Within PET-OMAD-S (machine-learned potential), Ta2Re4W (space group C2/m) is found to have an atomic volume of 15.5 Å3/atom.

The (11-20) surface plane of Cd2 Mg1 Se4 Zn1 (space group #156) (film 8.4 angstroms in thickness) was studied in HSE06, where its VBM depth below vacuum equals 6.53 eV.

Within PBEsol, a lead atom occupying a lithium lattice site in F6 Li2 V1 (space group #136) (1 out of 8) is found to have a theoretical maximum gap around the Fermi energy of 2.475 eV and a theoretical highest occupied to lowest unoccupied eigenvalue gap of 0.000 eV.

A neutral missing magnesium atom in Ca1 La1 Mg2 (space group #225) (periodic cell with 32 atoms) was studied in r²SCAN+SOC, where its near-Fermi-level density of states (DOS, window half-width ≈ 0.4 eV) equals 0.851 states/eV per atom.

The (100) surface plane of Al1 Mn2 Si1 (space group #139) (film 3.7 angstroms in thickness) was studied in r²SCAN+rVV10, where its surface energy equals 1.69 J m⁻².

Ag1 Pd3 Zn1 (space group #12) was studied in N12 (remark: doubtful: it includes the strain energy of another functional's geometry), where its formation energy equals -0.31 eV atom⁻¹.

Within r2SCAN, Ag3 Al2 Sr1 (space group #63) is found to have a near-Fermi-level density of states (DOS, window half-width ≈ 0.4 eV) of 0.365 states/eV per atom.

Within r2SCAN, a rhenium atom occupying a titanium lattice site in Ca1 O4 Ti2 (space group #63) (1 out of 12) is found to have a near-Fermi-level density of states (DOS, window half-width ≈ 0.4 eV) of 0.391 states/eV per atom.